SrAu4CuGa2 (No. 166), (10-10) facet, 3.8 Å film; r²SCAN; nearest-neighbor distance averaged over all atoms 2.657 Å; extent of the slab's atomic coordinates along the surface normal 4.758 Å; shortest interatomic contact 2.513 Å
AuAgIn (I4mm), (110) surface, 12.6 Å film; r²SCAN; nearest-neighbor distance averaged over all atoms 2.903 Å; extent of the slab's atomic coordinates along the surface normal 10.56 Å; shortest interatomic contact 2.879 Å
Hf4NbS10 (No. 12), freestanding sheet, 2 layers; r²SCAN+D3(BJ); nearest-neighbor distance averaged over all atoms 2.518 Å; vertical height h between the lowest and highest atoms 8.824 Å; mean interlayer d-spacing 5.883 Å
silver(II) hexafluoroantimonate (No. 2), freestanding sheet, 2 layers; r²SCAN+D3(BJ); nearest-neighbor distance averaged over all atoms 1.912 Å; vertical height h between the lowest and highest atoms 15.87 Å; mean interlayer d-spacing 8.343 Å
trinickel aluminide (No. 59), (001) facet, 12.8 Å film; r²SCAN; nearest-neighbor distance averaged over all atoms 2.423 Å; extent of the slab's atomic coordinates along the surface normal 11.19 Å; shortest interatomic contact 2.365 Å
In3GaAs4 (No. 156), (11-20) facet, 4.2 Å film; r²SCAN; nearest-neighbor distance averaged over all atoms 2.515 Å; extent of the slab's atomic coordinates along the surface normal 2.741 Å; shortest interatomic contact 2.395 Å
Zr3VS8 (No. 166), freestanding sheet, 1 layer; r²SCAN+D3(BJ); nearest-neighbor distance averaged over all atoms 2.476 Å; vertical height h between the lowest and highest atoms 2.953 Å; unit-cell edge length a 7.184 Å
WCr2, (10-10) slab, about 8 Å thick, with V for the outermost Cr; GGA-PBEsol; nearest-neighbor distance averaged over all atoms 2.397 Å; vertical height h between the lowest and highest atoms 7.209 Å; separation between a replacement atom and the closest atom in the rest of the thin film 2.346 Å